[r2SCAN] Ca₂Mg₂As₂O(10-1) (C2/m): surface formation energy = 0.7 J/m²